DFT results

tetragonal MgCs2I4 (#139), (100) surface plane, 8.7-Å-thick slab by HSE03 → theoretical band gap 3.12 eV
orthorhombic Al3Cu2CoZrLi2 (#38) by HISS+SOC → theoretical band gap 0.00 eV
cubic Al2FeMn (#225), (110) surface plane, 6.1-Å-thick slab by hybrid DFT (HSE06) → theoretical band gap 0.00 eV
tetragonal SnAl2Se (#122) by HSE03 → theoretical band gap 1.41 eV
cubic GaNi2Sc (#225), (110) surface plane, 4.2-Å-thick slab by DFT-PBEsol → theoretical band gap 0.00 eV
monoclinic AlInPAs (#8), (010) surface plane, 6.1-Å-thick slab by hybrid DFT (HSE06) → theoretical band gap 1.16 eV
monoclinic Cu3Pt2Co2 (#12), (001) surface plane, 11.9-Å-thick slab by HISS → theoretical band gap 0.00 eV
cubic PtCaSi (#198), (001) surface plane, 9.5-Å-thick slab by HSEsol → theoretical band gap 0.00 eV